| Formula | Case | Theory | Remark | out-of-plane electrostatic potential difference Δφ, vacuum above minus below [V] |
|---|---|---|---|---|
| heterobilayer of monolayer H-MoTe2 over a polar monolayer of CuBiP2S6 | √3×√3 on 1×1 cells, rotated by 30°, the polar layer strained to fit, the polar layer's dipole away from H-MoTe2, which lies on its side without the Cu | rev-vdW-DF2 | not checked against measurements | -0.230 |
| monolayer SnSe2 on a polar monolayer of CuBiP2Se6 | √3×√3 on 1×1 cells, rotated by 30°, the polar layer strained to fit, the polar layer's dipole towards SnSe2, which lies on its side with the Cu | HSE06-D3(BJ) on r2SCAN+rVV10 geometries | not checked against measurements | 0.179 |